Sr2ZrSnO6 (No. 83), +2% biaxial strain parallel to (001)
functional: GGA-PBEsol
volume: 14 Å3/atom

half-Heusler TiCoSb (No. 216), -1% biaxial strain parallel to (111)
functional: LAK
E(ε) − E(0): 3.016 meV atom⁻¹
direction-averaged in-plane stress σ_ip (positive for tension): -2.760 GPa

W2MoO9 (No. 65), (001) biaxial strain, ε_∥ = +2%, ε_⊥ = 0
functional: GGA-PBEsol
calculated min. direct gap: 0.863 eV

HfZr3O8 (C2/m), -1.5% uniaxial strain along [010]
functional: GGA-PBEsol
volume: 13 Å3/atom

Zn2TiSnO6 (No. 12)
functional: GGA-PBE
mass density: 5.185 g cm⁻³
mean NN distance: 1.956 angstrom
lattice parameter along the a axis: 12.50 angstrom
cell parameter along the b axis: 3.152 angstrom
c: 6.716 angstrom
lattice angle β of the conventional cell: 107.8 °

ZrTiO4 (No. 65), [010] axis strained uniaxially by +2.25%
functional: PET-OMAD-S (machine-learned potential)
E(ε) − E(0): 6.634 meV atom⁻¹
σ_uniaxial (tensile > 0): 8.012 GPa

Pb3CdSnS5 (I4mm)
functional: PET-OMAD-S (machine-learned potential)
ΔE_f: -0.5 eV/atom

WMo (No. 25), +2.4% uniaxial deformation along [010], cell otherwise fixed
functional: r2SCAN meta-GGA
density of states within about 0.2 eV of the Fermi energy: 0.478 states/eV per atom

Sn2AlTaO6 (No. 123)
functional: GGA-PBE
calculated bandgap energy: 1.2 eV

Co2Pd4Ge2Si (No. 6), in the unit cell of Pt2Pd4Ge2Si
functional: GGA-PBE
calculated bandgap energy: 0.0 eV

nantokite (CuCl)
functional: HSE06 hybrid DFT
calculated bandgap energy: 2.4 eV
experiment: band gap = 3.4 eV (direct)

Mg5S3Se2 (No. 160)
functional: r2SCAN+rVV10
conduction-band effective mass: 0.25 m_e

SnIn2SiO6 (I4/m)
functional: DFT-LDA
mass density: 7.276 g cm⁻³
mean NN distance: 1.944 angstrom
lattice parameter along the a axis: 5.290 angstrom
c: 7.706 angstrom
mean Sn-site bond distance (CN = 6): 2.043 angstrom

In5AlN6 (No. 157)
functional: PBE0@PBE
calculated bandgap energy: 2.0 eV

TaMo3N4 (No. 10)
functional: GGA-PBE
ΔE_f: -0.6 eV/atom

alpha-MgCl2 (No. 166), +2% biaxial strain parallel to (0001)
functional: GW (G0W0 from PBE)
calculated bandgap energy: 7.8 eV
experiment: unstrained MgCl2 (R-3m): band gap = 9.2 eV

TiPtSiGe (Pmc21), +3% biaxial strain in the (001) plane
functional: GGA-PBE
density of states within about 0.2 eV of the Fermi energy: 0.581 states/eV per atom
E(ε) − E(0): 11.87 meV atom⁻¹
direction-averaged in-plane stress σ_ip (positive for tension): 3.962 GPa

WSSe (P3m1), +2.4% biaxial strain in the (0001) plane
functional: DFT-LDA
conduction-band effective mass: 0.41 m_e

RuCo (No. 8), [001] axis strained uniaxially by -3%
functional: GGA-PBEsol
total magnetic moment per atom: 0.1 μB/atom

sylvite (KCl)
functional: PET-OMAD-S (machine-learned potential)
bulk elastic modulus: 18 GPa
experiment: bulk modulus = 18.2 GPa (298 K)

SrCaZr2O6 (No. 123)
functional: HSE06 hybrid DFT
calculated bandgap energy: 4.9 eV

Ga8P3As5 (P2), -0.75% uniaxial strain along [100]
functional: r2SCAN meta-GGA
calculated min. direct gap: 1.429 eV

Ca2Mg4SbBi3 (No. 156)
functional: r2SCAN meta-GGA
conduction-band effective mass: 0.31 m_e

NaAgO (No. 123)
functional: WC
remark: doubtful
density of states within about 0.2 eV of the Fermi energy: 0.114 states/eV per atom